1. reaction Ru(PhEt)(chd)* → Ru(cyclo[CH2CHCHCHCHCH])(PhEt)* + H* on Ru(0001) precovered with 5.0 O per nm², 1.59 nm² cell, PhEt: ethylbenzene, chd: 1,3-cyclohexadiene: RPBE//rev-vdW-DF2 coverage-induced shift of the transition-state energy from its clean-surface value, both relative to the gas phase 0.73 eV
2. reaction Rh(acac)(CO)2* → Rh(CH3C(O)CHC(CH2)O)(CO)2* + H* on Rh(111) precovered with 10.2 O per nm², 1.57 nm² cell, acac: acetylacetonate: optB88-vdW//rev-vdW-DF2 (remark: the same calculation in rev-vdW-DF2 missed its lab check on clean surfaces' barriers; it binds differently on the clean surface) coverage-induced shift of the transition-state energy from its clean-surface value, both relative to the gas phase 3.05 eV
3. MoSi₂(112) surface reaction Si₂H₆* → SiH₃SiH₂* + H* (tetragonal structure, Si-terminated slab, 16.9 at./nm² of preadsorbed Si), in-plane cell area 1.24 nm²: r2SCAN+rVV10//rev-vdW-DF2 (remark: the same calculation in rev-vdW-DF2 missed its lab check on clean surfaces' barriers; the layer has a lower arrangement that the search missed; the surface itself rearranges; counts from the reactant's rearranged layer; it binds differently on the clean surface) coverage-induced shift of the transition-state energy from its clean-surface value, both relative to the gas phase -0.08 eV
4. MoOCl₄* → MoOCl₃* + Cl* on Mo(110) precovered with 7.1 CH₃/nm², in-plane cell area 1.12 nm²: rev-vdW-DF2 (remark: this method missed its lab check on clean surfaces' barriers; the barrier may be too high, as the path starts above the reactants' lowest state; the layer rearranges into a higher form than its reference, and a lower one may exist; the clean surface's value is doubtful) coverage-induced shift of the transition-state energy from its clean-surface value, both relative to the gas phase 3.83 eV
5. reaction Cu(hfac)(vtms)* → Cu(vtms)* + hfac* on Al-terminated θ-CuAl2(001) precovered with 21.9 Cu per nm², 1.83 nm² cell, hfac: hexafluoroacetylacetonate, vtms: vinyltrimethylsilane, SiC5H12: r2SCAN+rVV10//rev-vdW-DF2 (remark: the same calculation in rev-vdW-DF2 missed its lab check on clean surfaces' barriers; the saddle has no imaginary mode on a rigid slab; the surface itself rearranges; counts from the reactant's rearranged layer; the layer is metastable; it binds differently on the clean surface) coverage-induced shift of the transition-state energy from its clean-surface value, both relative to the gas phase 0.55 eV
6. the reaction Al(CH3)* → Al* + CH3* on Al/Sc-terminated Al3Sc(111) precovered with 9.5 C per nm², 1.16 nm² cell: optB88-vdW//rev-vdW-DF2 (remark: the same calculation in rev-vdW-DF2 missed its lab check on clean surfaces' barriers; the layer has a lower arrangement that the search missed; the barrier may be far too high, as the path may not begin at the reactant's lowest pose; the surface itself rearranges; may include a further rebuilding of the surface; the top lies below the separated reactants or products) coverage-induced shift of the transition-state energy from its clean-surface value, both relative to the gas phase -1.20 eV
7. H₂* dissociation to 2 H* on Ir(111) pre-covered with 15.5 Zn atoms/nm², in-plane cell area 1.03 nm²: r2SCAN+rVV10//rev-vdW-DF2 (remark: the same calculation in rev-vdW-DF2 missed its lab check on clean surfaces' barriers; only an estimate, as no saddle converged; the clean surface's value is doubtful; it binds differently on the clean surface) coverage-induced shift of the transition-state energy from its clean-surface value, both relative to the gas phase 1.37 eV
8. reaction Ni(CH2CHCH2)(Cp)* → Ni(Cp)* + CH2CHCH2* on Al/Ni-terminated NiAl(110) precovered with 12.8 Al per nm², in-plane cell area 0.94 nm²: optB88-vdW//rev-vdW-DF2 (remark: the same calculation in rev-vdW-DF2 missed its lab check on clean surfaces' barriers; DFT didn't follow the whole path; it binds differently on the clean surface; the clean surface's value is doubtful) coverage-induced shift of the transition-state energy from its clean-surface value, both relative to the gas phase -1.03 eV
9. reaction Co(Me-amd)2* → Co(CH3NC(CH3)NCH2)(Me-amd)* + H* on Co/Si-terminated CoSi(100) precovered with 6.4 Cl per nm², 1.56 nm² cell, Me-amd: N,N'-dimethylacetamidinate: RPBE//rev-vdW-DF2 (remark: the clean surface was searched harder than the layer; it binds differently on the clean surface) coverage-induced shift of the transition-state energy from its clean-surface value, both relative to the gas phase 4.02 eV
10. Cl loss from TiCl₃* to give TiCl₂* and Cl* on the Si-terminated (111) facet of C54-type TiSi₂ already carrying 13.2 Si adatoms per nm², in-plane cell area 1.36 nm²: optB88-vdW//rev-vdW-DF2 (remark: the same calculation in rev-vdW-DF2 missed its lab check on clean surfaces' barriers; the search may have missed a lower arrangement of the layer; the clean surface's value is doubtful) coverage-induced shift of the transition-state energy from its clean-surface value, both relative to the gas phase 0.15 eV